DFT results

Within HSE06 on r2SCAN geometries, an In atom (with a share of the trapped electrons; neighbours O at 2.16, 2.17, 2.21 and 2.25 Å; nearest metal Zn at 2.62 Å; 2.85 Å from the defect) at interstitial H (charge -1; as a hydroxyl; nearest metals Zn at 2.4 Å, Zn at 2.4 Å, Zn at 2.6 Å, In at 2.9 Å and In at 3.0 Å) in amorphous In-Ga-Zn oxide (In:Ga:Zn = 2:1:2) (remark: such values missed their lab check, which had only other elements; a learned potential made the glass; it may ionize in a larger cell; metals trap two of the electrons, and in HSE06 such forms are almost never as stable as charge +1; includes a lasting rearrangement of the glass) is found to have a ¹¹⁵In NMR quadrupolar coupling parameter C_Q of -219 MHz and an electric field gradient asymmetry parameter of 0.53.

Within r2SCAN meta-GGA, an In atom (bonded to 5 O; 3.86 Å from the defect) at an O vacancy holding two H (charge 0; as two H on metals; the missing O was bonded to 3 Ga; nearest metals Ga at 1.6 Å, Ga at 2.1 Å, Ga at 2.8 Å, Ga at 2.9 Å and Zn at 3.3 Å) in amorphous InGaZnO4 (cooled at 3 K/ps) (remark: such values missed their lab check, which had only other elements; a learned potential made the glass; includes a lasting rearrangement of the glass) is found to have a ¹¹⁵In NMR quadrupolar coupling parameter C_Q of -281 MHz and an electric field gradient asymmetry parameter of 0.31.

An In atom (bonded to 6 O; 3.86 Å from the defect) at interstitial H (charge -1; as a hydroxyl; nearest metals Zn at 2.3 Å, Ga at 2.5 Å, Zn at 2.6 Å, In at 2.8 Å and Zn at 2.9 Å) in amorphous phase of In-Ga-Zn-O with 4:2:3 cation stoichiometry was studied in r2SCAN meta-GGA (remark: such values missed their lab check, which had only other elements; a learned potential made the glass; it may ionize in a larger cell; metals trap two of the electrons, and in HSE06 such forms are almost never as stable as charge +1; includes a lasting rearrangement of the glass), where its ¹¹⁵In NMR quadrupolar coupling parameter C_Q equals -172 MHz and its electric field gradient asymmetry parameter equals 0.63.

Within HSE06 on r2SCAN geometries, an In atom (bonded to 5 O; 2.61 Å from the defect) at interstitial H (charge -1; as H on metal; nearest metals In at 1.9 Å, Ga at 2.4 Å, In at 2.6 Å, Ga at 2.9 Å and In at 3.0 Å) in amorphous oxide of In and Ga in the atomic ratio 2:1 (remark: such values missed their lab check, which had only other elements; a learned potential made the glass; usually not the lowest form at this charge) is found to have a ¹¹⁵In NMR quadrupolar coupling parameter C_Q of 185 MHz.

Within HSE06 on r2SCAN geometries, an In atom (bonded to 6 O; 2.74 Å from the defect) at interstitial H (charge -1; as a hydroxyl; nearest metals Ga at 2.5 Å, Ga at 2.5 Å, In at 2.5 Å, In at 2.6 Å and In at 2.7 Å) in amorphous oxide of In and Ga in the atomic ratio 3:1 (remark: such values missed their lab check, which had only other elements; a learned potential made the glass; metals trap two of the electrons, and in HSE06 such forms are almost never as stable as charge +1; the sign means little, as η is near 1) is found to have a ¹¹⁵In NMR quadrupolar coupling parameter C_Q of 257 MHz.

An In atom (neighbours O at 2.07, 2.10, 2.10, 2.14 and 2.43 Å; nearest metal Ga at 3.38 Å; 2.8 Å from the defect) at interstitial H (charge +1; as a hydroxyl; nearest metals In at 2.5 Å, In at 2.8 Å, In at 2.9 Å, In at 3.1 Å and In at 3.1 Å) in amorphous In-Ga-Zn oxide (In:Ga:Zn = 3:1:1) was studied in LAK on r2SCAN geometries (remark: such values missed their lab check, which had only other elements; a learned potential made the glass), where its ¹¹⁵In NMR quadrupolar coupling parameter C_Q equals 174 MHz and its electric field gradient asymmetry parameter equals 0.72.

An In atom (bonded to 6 O; 3.07 Å from the defect) at interstitial H (charge -1; as a hydroxyl; nearest metals Ga at 2.4 Å, In at 2.8 Å, In at 3.0 Å, In at 3.1 Å and In at 3.1 Å) in amorphous In-Ga-Zn oxide (In:Ga:Zn = 10:1:1) was studied in LAK on r2SCAN geometries (remark: such values missed their lab check, which had only other elements; a learned potential made the glass; metals trap two of the electrons, and in HSE06 such forms are almost never as stable as charge +1; includes a lasting rearrangement of the glass), where its ¹¹⁵In NMR quadrupolar coupling parameter C_Q equals 125 MHz.

Within HSE06 on r2SCAN geometries, an In atom (bonded to 7 O; to 6 O without the defect; 3.94 Å from the defect) at an O vacancy (charge 0; the missing O was bonded to 3 In and 1 Ga; nearest metals Ga at 1.7 Å, In at 2.0 Å, In at 2.5 Å, In at 2.7 Å and In at 3.2 Å) in amorphous oxide of In and Ga in the atomic ratio 1:1 (remark: such values missed their lab check, which had only other elements; a learned potential made the glass; it may ionize in a larger cell) is found to have a ¹¹⁵In NMR quadrupolar coupling parameter C_Q of -217 MHz.

An In atom (bonded to 6 O; 3.18 Å from the defect) at an O vacancy (charge 0; the missing O was bonded to 2 In and 1 Zn; nearest metals In at 1.4 Å, In at 2.1 Å, Zn at 2.2 Å, In at 3.2 Å and Zn at 3.3 Å) in amorphous phase of In-Ga-Zn-O with 5:1:3 cation stoichiometry was studied in HSE06 on r2SCAN geometries (remark: such values missed their lab check, which had only other elements; a learned potential made the glass), where its ¹¹⁵In NMR quadrupolar coupling parameter C_Q equals -91 MHz.

An In atom (bonded to 6 O at 2.08 to 2.38 Å) in amorphous phase of In-Ga-Zn-O with 2:1:1 cation stoichiometry (defect-free, quenched sample 1) was studied in r2SCAN meta-GGA (remark: such values missed their lab check, which had only other elements; a learned potential made the glass), where its ¹¹⁵In NMR quadrupolar coupling parameter C_Q equals 207 MHz and its electric field gradient asymmetry parameter equals 0.56.

An In atom (bonded to 4 O; 2.52 Å from the defect) at interstitial H (charge -1; as H on metal; nearest metals Ga at 1.5 Å, Zn at 2.5 Å, In at 2.5 Å, Ga at 3.0 Å and Zn at 3.4 Å) in amorphous phase of In-Ga-Zn-O with 1:3:2 cation stoichiometry was studied in LAK on r2SCAN geometries (remark: such values missed their lab check, which had only other elements; a learned potential made the glass; usually not the lowest form at this charge), where its ¹¹⁵In NMR quadrupolar coupling parameter C_Q equals 228 MHz.

An In atom (bonded to 6 O; 3.56 Å from the defect) at an O vacancy holding two H (charge +2; as one H on metal and a hydroxyl; the missing O was bonded to 4 In; nearest metals In at 2.1 Å, In at 2.2 Å, In at 2.7 Å, In at 3.1 Å and In at 3.5 Å) in amorphous oxide of In and Zn in the atomic ratio 2:1 was studied in LAK on r2SCAN geometries (remark: such values missed their lab check, which had only other elements; a learned potential made the glass), where its ¹¹⁵In NMR quadrupolar coupling parameter C_Q equals -62 MHz.

Within r2SCAN meta-GGA, an In atom (bonded to 6 O at 2.13 to 2.39 Å) in amorphous oxide of In and Zn in the atomic ratio 5:1 (defect-free, quenched sample 2) (remark: such values missed their lab check, which had only other elements; a learned potential made the glass) is found to have a ¹¹⁵In NMR quadrupolar coupling parameter C_Q of 226 MHz and an electric field gradient asymmetry parameter of 0.56.

An In atom (bonded to 5 O at 2.04 to 2.26 Å) in amorphous phase of In-Ga-Zn-O with 3:1:2 cation stoichiometry (defect-free, quenched sample 4) was studied in r2SCAN with semicore states (remark: such values missed their lab check, which had only other elements; a learned potential made the glass; the sign means little, as η is near 1), where its ¹¹⁵In NMR quadrupolar coupling parameter C_Q equals -238 MHz.

An In atom (bonded to 5 O; 3.04 Å from the defect) at interstitial H (charge +1; as a hydroxyl; nearest metals Zn at 2.3 Å, Zn at 2.4 Å, Zn at 2.5 Å, Zn at 2.6 Å and Zn at 2.7 Å) in amorphous oxide of In and Zn in the atomic ratio 1:3 was studied in LAK on r2SCAN geometries (remark: such values missed their lab check, which had only other elements; a learned potential made the glass), where its ¹¹⁵In NMR quadrupolar coupling parameter C_Q equals 105 MHz.

Within LAK on r2SCAN geometries, an In atom (bonded to 5 O and 1 H; to 6 O without the defect; 2.25 Å from the defect) at an O vacancy holding two H (charge +2; as one H on metal and a hydroxyl; the missing O was bonded to 4 In; nearest metals In at 2.0 Å, In at 2.3 Å, In at 2.4 Å, In at 3.0 Å and In at 3.7 Å) in amorphous In2O3 (remark: such values missed their lab check, which had only other elements; a learned potential made the glass; the sign means little, as η is near 1) is found to have a ¹¹⁵In NMR quadrupolar coupling parameter C_Q of -256 MHz.

An In atom (bonded to 5 O; to 6 O without the defect; 3.50 Å from the defect) at an O vacancy (charge 0; the missing O was bonded to 2 In and 2 Zn; nearest metals Zn at 1.7 Å, In at 1.8 Å, In at 2.5 Å, Zn at 2.6 Å and Zn at 3.5 Å) in amorphous phase of In-Ga-Zn-O with 1:1:2 cation stoichiometry was studied in HSE06 on r2SCAN geometries (remark: such values missed their lab check, which had only other elements; a learned potential made the glass), where its ¹¹⁵In NMR quadrupolar coupling parameter C_Q equals 203 MHz.

An In atom (bonded to 6 O at 2.05 to 2.41 Å) in amorphous phase of In-Ga-Zn-O with 2:2:1 cation stoichiometry (defect-free, quenched sample 8) was studied in r2SCAN meta-GGA (remark: such values missed their lab check, which had only other elements; a learned potential made the glass), where its ¹¹⁵In NMR quadrupolar coupling parameter C_Q equals -251 MHz and its electric field gradient asymmetry parameter equals 0.78.

Within r2SCAN meta-GGA, an In atom (bonded to 6 O at 2.08 to 2.27 Å) in amorphous In-Zn oxide (In:Zn = 1:1) (defect-free, quenched sample 2) (remark: such values missed their lab check, which had only other elements; a learned potential made the glass) is found to have a ¹¹⁵In NMR quadrupolar coupling parameter C_Q of 127 MHz and an electric field gradient asymmetry parameter of 0.52.